DFT results

| crystal | space group | case | method | electron affinity χ [eV] | experiment |
|---|---|---|---|---|---|
| ordered Sn<sub>0.5</sub>Ge<sub>0.5</sub>F<sub>3</sub> | Fm-3m | (100)-oriented surface, outermost layer F, subsurface SnGeF<sub>4</sub>, from the bulk band edges | HSE06 | 3.61 | - |
| FeAsS | P21/c | (001) surface, ending in As over S, from the bulk band edges | r²SCAN | 4.43 | - |
| Sr2Zn2Sb2O | P63/mmc | (10-11) surface, ending in half a plane of SrZn2 over O, from the bulk band edges | HSE06 | 2.10 | - |
| ordered Sr<sub>0.5</sub>Ca<sub>0.5</sub>Se<sub>0.5</sub>S<sub>0.5</sub> | R3m | (10-17)-oriented surface, outermost layer half a plane of Se, subsurface Ca, from the bulk band edges | r2SCAN+rVV10 | 2.73 | - |
| ReO3-type AlF<sub>3</sub> | - | (210)-oriented surface, outermost layer half a plane of AlF<sub>2</sub>, subsurface F, from the bulk band edges | HSE06 | 3.05 | - |
| Al<sub>10</sub>Ge<sub>2</sub>O<sub>19</sub> | Cmc2<sub>1</sub> | (110)-oriented surface, outermost layer AlO<sub>2</sub>, subsurface AlO, AlO<sub>2</sub> and AlO<sub>2</sub>, from the bulk band edges | r²SCAN | 3.93 | - |
| Li<sub>2</sub>B<sub>10</sub>H<sub>10</sub> | P6<sub>4</sub>22 | (10-11)-oriented surface, outermost layer H (out of BH<sub>4</sub>), subsurface half a plane of H, B, LiH, BH<sub>3</sub> (out of BH<sub>4</sub>) and B, from the bulk band edges | r²SCAN | 1.57 | - |
| MgGa<sub>2</sub>SiAs<sub>4</sub> | I-42m | (102)-oriented surface, outermost layer MgGa<sub>2</sub>SiAs<sub>4</sub>, subsurface MgGa<sub>2</sub>SiAs<sub>4</sub>, from the bulk band edges | r²SCAN | 4.11 | - |
| ordered CuGaTe<sub>0.5</sub>Se<sub>1.5</sub> | C2 | (110)-oriented surface, outermost layer Cu, subsurface Se, from the bulk band edges | r²SCAN | 4.28 | - |
| CdGaSbS | R3m | (01-18)-oriented surface, outermost layer CdS, subsurface GaSb, from the bulk band edges | HSE06 | 4.25 | - |
| ordered Ga<sub>0.5</sub>Al<sub>0.5</sub>As<sub>0.5</sub>P<sub>0.5</sub> | R3m | (01-18)-oriented surface, outermost layer GaAlAsP, subsurface GaAlAsP, from the bulk band edges | r²SCAN | 3.82 | - |
| MnInO<sub>3</sub> | P6<sub>3</sub>/mmc | (10-11)-oriented surface, outermost layer half a plane of In, subsurface 2 O, from the bulk band edges | r2SCAN+U | 3.98 | - |
| SrAgBiSe3 | P21/m | (100) surface, ending in Ag over Se, from the bulk band edges | r2SCAN+rVV10 | 3.94 | - |
| BaCuScTe<sub>3</sub> | Cmcm | (011)-oriented surface, outermost layer Cu, subsurface 2 Te, from the bulk band edges | HSE06 | 4.24 | - |
| filled skutterudite UFe4P12 | - | (110)-oriented surface, 2 P termination above Fe2P2, from the bulk band edges | r²SCAN | 4.77 | - |
| 14H-SiC | P3m1 | (11-20) surface, ending in SiC over SiC, from the bulk band edges | r²SCAN | 3.96 | SiC (4H, P63mc): electron affinity = 3.1 eV |
| Sc<sub>3</sub>GaO<sub>6</sub> | R-3 | (14-50)-oriented surface, outermost layer O, subsurface Sc<sub>3</sub>O<sub>5</sub>, from the bulk band edges | r²SCAN | 1.37 | - |
| K<sub>2</sub>NaFeO<sub>3</sub> | Cmme | (111)-oriented surface, outermost layer K, subsurface O, from the bulk band edges | HSE06 | -0.30 | - |
| Ag3InAl2Se6 | I-4 | (103) surface, ending in 3 Ag over Se, from the bulk band edges | r2SCAN+rVV10 | 4.51 | - |
| SrRuO<sub>4</sub> | I4<sub>1</sub>/a | (101)-oriented surface, outermost layer O, subsurface O, Ru and O, from the bulk band edges | r²SCAN | 5.80 | - |
| Ru<sub>2</sub>TiSi | Fm-3m | (110)-oriented surface, outermost layer Ru<sub>2</sub>TiSi, subsurface Ru<sub>2</sub>TiSi, from the bulk band edges | HSE06 | 3.33 | - |
| Cu3Mn2F12·12H2O | P-1 | (101) surface, ending in FH2O over O, from the bulk band edges | HSE06 | 4.61 | - |
| Ba3Sc2O5F2 | I4/mmm | (100) surface, ending in Ba3Sc2O5F2 over Ba3Sc2O5F2, from the bulk band edges | HSE06 | -0.64 | - |
| BaBiO(BO<sub>3</sub>) | Pnma | (101)-oriented surface, outermost layer 2 O, subsurface O, from the bulk band edges | r²SCAN | 1.84 | - |
| ordered CdSiAs<sub>1.5</sub>P<sub>0.5</sub> | C2 | (110)-oriented surface, outermost layer half a plane of As, subsurface Cd, from the bulk band edges | r²SCAN | 3.32 | - |
| chalcopyrite Ga<sub>0.5</sub>Al<sub>0.5</sub>As | - | (110)-oriented surface, outermost layer GaAlAs<sub>2</sub>, subsurface GaAlAs<sub>2</sub>, from the bulk band edges | HSE06 | 3.48 | - |
| C<sub>6</sub>H<sub>8</sub>Li<sub>2</sub>O<sub>4</sub> | P-1 | (001)-oriented surface, outermost layer H, subsurface H and 2 H, from the bulk band edges | r2SCAN+rVV10 | 0.64 | - |
| Ba<sub>4</sub>Bi<sub>2</sub>O | I4mm | (103)-oriented surface, outermost layer Ba, subsurface O, from the bulk band edges | r2SCAN+rVV10 | 2.11 | - |
| CuCrHfS4 | Imma | (001) surface, ending in Hf2S4 over Cu, from the bulk band edges | HSE06 | 4.75 | - |
| Zn2Sn2SbAs3 | C2 | (100) surface, ending in half a plane of As over ZnSn, from the bulk band edges | r2SCAN+rVV10 | 4.71 | - |
| ordered CuIn<sub>0.5</sub>Ga<sub>0.5</sub>Te<sub>2</sub> | I-42m | (101)-oriented surface, outermost layer Te, subsurface Cu, from the bulk band edges | HSE06 | 4.74 | - |
| SrMgSbF | P4/nmm | (102)-oriented surface, outermost layer MgF, subsurface Sb, from the bulk band edges | r²SCAN | 2.47 | - |